DFT results

Formula  System  Method  Remark  Result
substitutional P on one Si site 3.1 Å below the Si-terminated PtSi(011) surface  cell edges b₀ < a₀ < c₀  BEEF-vdW on rescaled rev-vdW-DF2 geometries  the same calculation in rev-vdW-DF2 missed its lab check on pure metals  substitution energy of P for Si (P referenced to gas-phase PH3 minus 3/2 H2, Si to solid Si) 0.89 eV; impurity segregation energy, E(this site) − E(same site type 5.1 Å deep) 0.12 eV
substitutional Ta on one Si site 6.1 Å below the Si-terminated CoSi2(111) surface  -  rev-vdW-DF2  this method missed its lab check on pure metals; the thin clean slab is slightly more stable with its upper planes slid  energy to replace one silicon atom with tantalum using the elemental solids as reservoirs 0.51 eV
Ni_Si in MoSi2(112) (tetragonal phase, Si termination, depth 2.5 Å)  -  rev-vdW-DF2  this method missed its lab check on pure metals  substitutional formation energy referenced to ferromagnetic solid Ni and to solid Si 1.16 eV; impurity segregation energy, E(this site) − E(same site type 4.4 Å deep) -0.55 eV
Al in place of one Cu atom 1.0 Å below the Al-terminated θ-CuAl2(001) surface  -  BEEF-vdW on rescaled rev-vdW-DF2 geometries  the same calculation in rev-vdW-DF2 missed its lab check on pure metals; run without spin, though it may be magnetic  energy to replace one copper atom with aluminum using the elemental solids as reservoirs 0.65 eV; impurity segregation energy, E(this site) − E(same site type 3.5 Å deep) -0.16 eV